Computed values

At the PBE+D3 level, gallium replacing aluminum (site 1 of 2) in Li9Al4 (P-1) (substitution level 1/8) (remark: doubtful: it includes the strain energy of another functional's geometry) shows a substitution energy E_sub of -0.50 eV.
At the r2SCAN+rVV10 level, indium replacing lead (next to 1 Se and 5 Te) in Pb3SnSeTe3 (P4/mmm) (substitution level 1/12) (remark: doubtful) shows a substitution energy E_sub of 0.26 eV.
At the LDA level, zirconium replacing vanadium in cubic vanadium monocarbide (substitution level 1/16) (remark: doubtful: it includes the strain energy of another functional's geometry) shows a substitution energy E_sub of 0.38 eV.
At the SCAN level, Pb substituting for Bi (site 1 of 2) in ScBi2GaO6 (R3) (1 in 8) (remark: doubtful: it includes the strain energy of another functional's geometry) shows a substitution energy E_sub of 0.87 eV.
According to PBE, zirconium replacing lutetium in rock-salt lutetium monoselenide (Fm-3m) (substitution level 1/16) (remark: doubtful) has a substitution energy E_sub of 0.89 eV.
At the PBE level, zinc replacing aluminum (6-fold site) in δ-Pd2Al3 (substitution level 1/18) shows a substitution energy E_sub of 0.63 eV.
According to PBEsol+D3(BJ), cadmium replacing gallium in GaAl3In2N6 (P3m1) (substitution level 1/4) (remark: doubtful: it includes the strain energy of another functional's geometry) has a substitution energy E_sub of 3.47 eV.
According to PBE, oxygen replacing carbon (next to 6 Ta) in Ta2TiC3 (C2/m) (biaxially strained by -0.75% in the (11-20) plane ({110} in cubic notation), substituted fraction 1/12) has a substitution energy E_sub of -1.91 eV.
At the r2SCAN level, oxygen replacing carbon (site 1 of 2) in HfTa2C3 (C2/m) (substitution level 1/15) shows a substitution energy E_sub of -2.74 eV.
According to PET-OMAD-S (machine-learned potential), sulfur replacing nitrogen (next to 1 Mo and 2 W) in WMo2AlN4 (P1) (substitution level 1/12) has a substitution energy E_sub of -1.24 eV.
According to PBEsol, phosphorus replacing nitrogen (next to 6 W) in Ta2W2CN3 (P3m1) (substitution level 1/12) has a substitution energy E_sub of 1.57 eV.
According to PBEsol, lead replacing zirconium (site 2 of 2) in HfZr2TiN4 (P2/m) (substitution level 1/8) has a substitution energy E_sub of 7.71 eV.